First-principles data

Ta2Ti4CN2 (No. 5); PBEsol; lowest optical-branch frequency at the BZ center (negative for an imaginary mode): 117.6 1/cm; electron-phonon coupling constant λ: 0.582; 300 K electron mean free path: 2.204 nm
MnPtO4 (No. 109); MACE-MPA-0 (machine-learned potential); lowest optical-branch frequency at the BZ center (negative for an imaginary mode): 82.50 1/cm
Zr2MoPd (No. 225); OFR2; atomic volume: 18.0 Å^3/atom
CoCuPt8 (No. 65); PBEsol; atomic volume: 14.3 Å^3/atom